We ran r2SCAN meta-GGA on the nearest metal to an H on metal at an O vacancy holding two H (charge 0) in amorphous InGaZnO4 (cooled at 270 K/ps) (remark: such values missed their lab check; a learned potential made the glass; some sites include a lasting rearrangement of the glass) and found that its size of the quadrupole coupling C_Q of ⁷¹Ga (highest of 8 sites where that is Ga) is 40.6 MHz and its scatter (1σ) of the size of the quadrupole coupling C_Q of ⁷¹Ga (over 8 sites where that is Ga) is 11.6 MHz.